Simulation summary

We ran TM on Ni8AuCuSn2 (P3m1) (remark: doubtful: it includes the strain energy of another functional's geometry) and found that its E_f is -0.10 eV per atom.
When Sn4CGe3 (P3m1) (+1.8% shear strain between [0001] and [1-100]) is calculated with PET-OMat-S (machine-learned potential), the total energy per atom referenced to zero strain is 0.632 meV atom⁻¹ and the shear component of the stress tensor is 0.416 GPa.